Computed values

Within transition-state theory on rev-vdW-DF2//r²SCAN+rVV10, tetrakis(dimethylamido)zirconium adsorbed on a full inhibitor layer of (dimethylamino)trimethylsilane (bound by SiMe3(NMe2) → SiC5H14N* + ½ H2; 2.0 per nm²), less one molecule per cell, on bare W(110) (1.48 nm² cell) (remark: not checked against measurements; with estimated vibrations) is found to have an Arrhenius desorption activation energy of the intact molecule at 250 °C of 1.88 eV, a base-10 logarithm of the rate constant for desorption of the intact molecule in s⁻¹ at 150 °C of 1.7, a base-10 logarithm of the rate constant for desorption of the intact molecule in s⁻¹ at 250 °C of 6.0 and a base-10 logarithm of the rate constant for desorption of the intact molecule in s⁻¹ at 350 °C of 8.9.

HfCl4 adsorbed on a full inhibitor layer of (dimethylamino)trimethylsilane (bound by SiMe3(NMe2) + H* → SiC3H9* + C2H7N; 2.8 per nm²), less one molecule per cell, on amorphous SiO2 with 4.1×10¹⁴ OH/cm² (A = 1.45 nm² per cell) was studied in transition-state theory on ωB97M-V//r²SCAN+rVV10 (remark: not checked against measurements; one patch of a glass that a learned potential made; the slab has a lower form; with estimated vibrations), where its Arrhenius desorption activation energy of the intact molecule at 250 °C equals 1.06 eV, its base-10 logarithm of the rate constant for desorption of the intact molecule in s⁻¹ at 150 °C equals 4.8, its base-10 logarithm of the rate constant for desorption of the intact molecule in s⁻¹ at 250 °C equals 7.2 and its base-10 logarithm of the rate constant for desorption of the intact molecule in s⁻¹ at 350 °C equals 8.8.

Within transition-state theory on HSE06-D3(BJ)//r²SCAN+rVV10, dichlorodimethylsilane adsorbed on a-Si3N4 with 4.3 NH2/nm² and 4.3 NH/nm² (A = 1.16 nm² per cell) (remark: not checked against measurements; one patch of a glass that a learned potential made; the slab has a lower form) is found to have an Arrhenius desorption activation energy of the intact molecule at 250 °C of 0.66 eV, a base-10 logarithm of the rate constant for desorption of the intact molecule in s⁻¹ at 150 °C of 9.5, a base-10 logarithm of the rate constant for desorption of the intact molecule in s⁻¹ at 250 °C of 11.0, a base-10 logarithm of the rate constant for desorption of the intact molecule in s⁻¹ at 350 °C of 12.0 and a base-10 logarithm of the rate constant for desorption of the intact molecule in s⁻¹ at 450 °C of 12.7.

Within transition-state theory on HSE06-D3(BJ)//r²SCAN+rVV10, chlorotrimethylsilane adsorbed on amorphous Al2O3 with 7.2 OH per nm² (1.11 nm² cell) (remark: not checked against measurements; one patch of a glass that a learned potential made; the slab has a lower form) is found to have an Arrhenius desorption activation energy of the intact molecule at 250 °C of 0.74 eV, a base-10 logarithm of the rate constant for desorption of the intact molecule in s⁻¹ at 150 °C of 7.6, a base-10 logarithm of the rate constant for desorption of the intact molecule in s⁻¹ at 250 °C of 9.3, a base-10 logarithm of the rate constant for desorption of the intact molecule in s⁻¹ at 350 °C of 10.5 and a base-10 logarithm of the rate constant for desorption of the intact molecule in s⁻¹ at 450 °C of 11.3.

MoO2Cl2 adsorbed on a full inhibitor layer of butanal (bound by butanal → C4H7O* + ½ H2; 5.9 per nm²) on clean (110) surface of molybdenum (A = 1.54 nm² per cell) was studied in transition-state theory on r²SCAN+rVV10 (remark: not checked against measurements; it binds more strongly between the inhibitors; the adsorbed precursor is ionized, so this holds only at about one per cell; with estimated vibrations), where its Arrhenius desorption activation energy of the intact molecule at 400 °C equals 0.59 eV, its log10 of the pre-exponential for desorption of the adsorbed molecule without reaction, in s⁻¹, at 400 °C equals 16.4, its base-10 logarithm of the rate constant for desorption of the intact molecule in s⁻¹ at 250 °C equals 10.7, its base-10 logarithm of the rate constant for desorption of the intact molecule in s⁻¹ at 400 °C equals 12.0 and its base-10 logarithm of the rate constant for desorption of the intact molecule in s⁻¹ at 550 °C equals 12.8.

MoOCl4 adsorbed on bare amorphous HfO2 substrate (A = 1.19 nm² per cell) was studied in transition-state theory on optB88-vdW//r²SCAN+rVV10 (remark: not checked against measurements; one patch of a glass that a learned potential made; the adsorbed molecule has a nearly broken bond), where its Arrhenius desorption activation energy of the intact molecule at 250 °C equals 2.49 eV, its base-10 logarithm of the rate constant for desorption of the intact molecule in s⁻¹ at 150 °C equals -12.0, its base-10 logarithm of the rate constant for desorption of the intact molecule in s⁻¹ at 250 °C equals -6.3, its base-10 logarithm of the rate constant for desorption of the intact molecule in s⁻¹ at 350 °C equals -2.5 and its base-10 logarithm of the rate constant for desorption of the intact molecule in s⁻¹ at 450 °C equals 0.3.

(cyclopentadienyl)tris(dimethylamido)hafnium adsorbed on a full inhibitor layer of CF3COOH (bound by CF3COOH → C2O2F3* + ½ H2; 6.3 per nm²), less one molecule per cell, on clean (0001) surface of ruthenium (A = 1.57 nm² per cell) was studied in transition-state theory on rev-vdW-DF2//r²SCAN+rVV10 (remark: not checked against measurements; the adsorbed precursor is ionized, so this holds only at about one per cell; with estimated vibrations), where its Arrhenius desorption activation energy of the intact molecule at 250 °C equals 0.67 eV, its base-10 logarithm of the rate constant for desorption of the intact molecule in s⁻¹ at 150 °C equals 11.1 and its base-10 logarithm of the rate constant for desorption of the intact molecule in s⁻¹ at 250 °C equals 12.7.

Bis(cyclopentadienyl)ruthenium adsorbed on a full inhibitor layer of butanethiol (bound by BuSH → C4H9S* + ½ H2; 5.6 per nm²) on bare TiN(100) (1.78 nm² cell) was studied in transition-state theory on optB88-vdW//r²SCAN+rVV10 (remark: not checked against measurements; the reference layer relaxed to a lower form; with estimated vibrations), where its Arrhenius desorption activation energy of the intact molecule at 250 °C equals 0.46 eV, its base-10 logarithm of the rate constant for desorption of the intact molecule in s⁻¹ at 150 °C equals 10.7, its base-10 logarithm of the rate constant for desorption of the intact molecule in s⁻¹ at 250 °C equals 11.8 and its base-10 logarithm of the rate constant for desorption of the intact molecule in s⁻¹ at 350 °C equals 12.5.